LAK with a full core hole on r²SCAN geometries gives an O atom (neighbours Ga at 1.89 Å (which has 3 O), Zn at 1.98 Å (4 O), Zn at 2.07 Å (4 O), In at 2.27 Å (6 O); 2.43 Å from the defect) at an O vacancy (charge 0; the missing O was bonded to 2 Ga and 1 Zn; nearest metals Ga at 1.4 Å, Ga at 1.4 Å, Zn at 2.1 Å, In at 3.1 Å and Zn at 3.2 Å) in amorphous In-Ga-Zn oxide (In:Ga:Zn = 1:1:2) (remark: such values missed their lab check; a learned potential made the glass) a shift of the onset of the O K-edge absorption (relative to the same atom without the defect) of 0.46 eV and a shift of the centroid of the O K-edge absorption (relative to the same atom without the defect) of -0.37 eV.
scalar-relativistic CCSD(T) predicts that the N–Ge pair (neutral atoms, isolated) (lowest state found, referenced to the free atoms) (remark: not checked against measurements) has an interaction energy (0.4 Å apart) of 889.0 eV, an interaction energy (0.45 Å apart) of 626.9 eV, an interaction energy (0.5 Å apart) of 452.3 eV, an interaction energy (0.6 Å apart) of 250.9 eV, an interaction energy (0.7 Å apart) of 148.8 eV and an interaction energy (0.8 Å apart) of 90.91 eV.
binary-encounter-Bethe (BEB) theory on Hartree-Fock orbitals with an ωB97M-V threshold predicts that gaseous MoOCl(OiPr) (name: chloro(isopropoxo)oxomolybdenum) (remark: not checked against measurements; Hartree-Fock's electronic state may differ from DFT's) has a total electron-impact ionization cross section at 10 eV of 0.0998 Å², a total electron-impact ionization cross section at 12 eV of 0.273 Å², a total electron-impact ionization cross section at 15 eV of 1.42 Å², a total electron-impact ionization cross section at 20 eV of 4.99 Å², a total electron-impact ionization cross section at 30 eV of 10.5 Å² and a total electron-impact ionization cross section at 50 eV of 15.5 Å².
binary-encounter-Bethe (BEB) theory on Hartree-Fock orbitals with an ωB97M-V threshold predicts that gaseous ReO2Br (name: bromodioxorhenium) (remark: not checked against measurements; Hartree-Fock's electronic state may differ from DFT's) has a total electron-impact ionization cross section at 70 eV of 9.86 Å², a total electron-impact ionization cross section at 100 eV of 9.84 Å², a total electron-impact ionization cross section at 200 eV of 8.14 Å², a total electron-impact ionization cross section at 500 eV of 4.96 Å² and a total electron-impact ionization cross section at 1000 eV of 3.05 Å².
r²SCAN with HSE06 band edges gives H on the N site in beta-Si<sub>3</sub>N<sub>4</sub> (2c Wyckoff site, 3 Si neighbors, mean distance 1.73 Å) (remark: the host's gap may be too narrow) a transition level above valence band (+2/0) of 2.11 eV, a transition level below conduction band (+2/0) of 3.66 eV, a transition level above valence band (0/-2) of 4.46 eV and a transition level below conduction band (0/-2) of 1.31 eV.
DD-PBE0 on HSE06 geometries gives Al on Zn's site next to N on O's site in InGaZnO4 [P2/m] (Ga and Zn ordered in rows, charge +1, spin 1/2, on the O site with 2 Ga and 2 Zn at a mean 2.03 Å, about Cs symmetry, nucleus: Ga with 4 O at 1.87 to 2.17 Å and 1 N at 1.96 Å, 1.96 Å from the atom with the most spin, mean of 2 alike) a quadrupole coupling eQVzz/h of ⁶⁹Ga of 12.8 MHz and a net spin on the atom (in its Voronoi cell) of -0.008 electrons.
transition-state theory on HSE06-D3(BJ)//r²SCAN+rVV10 gives the reaction O-[C6H11]* + Hf(NMe2)4 → O-Hf(NMe2)3* + [C6H11]NMe2 (Hf(NMe2)4 = tetrakis(dimethylamido)hafnium) at a full inhibitor layer of 3-hexyne (bound by hexyne + H* → C6H11*; 2.7 per nm²), less one molecule per cell, on amorphous TiO<sub>2</sub> surface with an OH density of 4.1 nm⁻² (lateral cell area 1.46 nm², under 10 Pa of gas) (remark: not checked against measurements; one patch of a glass that a learned potential made; with estimated vibrations) a log10 of the rate constant of the reaction from the adsorbed state in s⁻¹ (250 °C) of 2.1.
DFT-HSE06 predicts that Nb<sub>5</sub>Sr<sub>2</sub>O<sub>9</sub> [#123] (crystal structure from r2SCAN) has a mean Fermi velocity of 6.87 ×10⁵ m/s.
transition-state theory on rev-vdW-DF2//r²SCAN+rVV10 (no better than guessing on published processes) predicts that the initial uptake of HfCl4 after the inhibitor (dimethylamino)trimethylsilane (100 Pa; a layer with a one-molecule gap in each cell wherever it stays) on bare Pt(111) versus amorphous SiO2 with 4.1 OH per nm² (precursor at 10 Pa) (remark: this method missed its lab check on sticking probabilities; first steps on ideal surfaces, not a film's selectivity; one patch of a glass that a learned potential made; the slab has a lower form; this approach missed its lab check on selectivity; uptake on Pt(111) may be too high; uptake on SiO2 may be too high) has a log10 of the uptake rate on Pt(111) over that on SiO2 (150 °C) of 3.1 and a log10 of the uptake rate on Pt(111) over that on SiO2 (250 °C) of 3.4.
r²SCAN on HSE06 geometries predicts that Cr at an interstitial site adjacent to a substitutional B impurity in Si (charge +1, spin 2, about Cs symmetry, nucleus: Cr with 1 B at 2.23 Å and 9 Si at 2.47 to 2.82 Å, part of the defect and with the most spin) (remark: transition-metal guests' couplings missed their lab check; the orbital term is left out, and may be large; in a test radical the isotropic part was over 25% off the all-electron value) has an isotropic ⁵³Cr hyperfine coupling a of 8.41 MHz and an axial ⁵³Cr hyperfine coupling b (A∥ = a + 2b) of 1.79 MHz.
DFT-r2SCAN predicts that the Σ7 (321)[-111] symmetric tilt grain boundary in fcc Au (laterally clamped tension normal to the boundary at 0 K, bicrystal with 44 sites, least width 5.1 Å, boundary spacing 12 Å, 450 eV energy cutoff, clean bicrystal length as gauge length, tension counted positive) (remark: not fully relaxed) has a normal stress (at 16.5% strain) of 7.1 GPa.
binary-encounter-Bethe (BEB) theory on Hartree-Fock orbitals with an ωB97M-V threshold predicts that gaseous HfMe(NMe2) (name: (dimethylamido)(methyl)hafnium) (remark: not checked against measurements; Hartree-Fock's electronic state may differ from DFT's; the spin-orbit correction may lower a closed shell slightly too much) has a peak total electron-impact ionization cross section of 16.5 Å² and an electron energy at the peak of the ionization cross section of 66 eV.